DFT results

Crystal & System & Method & Remark & Lattice thermal conductivity at 200 K [W/(m K)] & Lattice thermal conductivity at 400 K [W/(m K)] & Lattice thermal conductivity at 600 K [W/(m K)] \\
\hline
zinc-blende silicon carbide & Li_Si defect, neutral, 3 unpaired electrons, 1e20 defects/cm³ & PBEsol (partly with r²SCAN force constants) + T-matrix and Boltzmann transport & the same calculation in r2SCAN missed its lab check; leaves out scattering by the defect's spin or reorientation; may not be converged in the phonon mesh; the change in the bonds probably reaches beyond the atoms calculated; from a small supercell, whose images affect the defect strongly & 309 & 165 & 118 \\
w-aluminum nitride & B_Al defect, neutral, 1e20 defects/cm³, averaged over directions & r²SCAN + T-matrix and Boltzmann transport & this method missed its lab check & 477 & 180 & 114 \\